First-principles data

When the reaction Ta-O + HF → Ta-F + H-O of one molecule with one Ta-O bond in amorphous Ta2O5 (at one 2.06 Å bond picked for a low transition state, with the attacked Ta bonded to 5 O, and the leaving O to 2 Ta at an angle of 139° to the bond, before the molecule comes) is calculated with r2SCAN+rVV10 (remark: a learned potential made the glass), the partial charge of the attacked tantalum from Bader analysis is 2.92 e and the atoms-in-molecules (AIM) net charge of the leaving oxygen is -1.13 e.
We ran r2SCAN+rVV10 on the reaction Ta-N + H2O → Ta-OH + H-N of one molecule with one Ta-N bond in Ta$_3$N$_5$ (amorphous) (at one 2.09 Å bond picked as typical, with the attacked Ta bonded to 5 N, and the leaving N to 4 Ta at angles of 97°, 99° and 148° to the bond, before the molecule comes) (remark: a learned potential made the glass) and found that its partial charge of the attacked tantalum from Bader analysis is 2.53 e and its atoms-in-molecules (AIM) net charge of the leaving nitrogen is -1.60 e.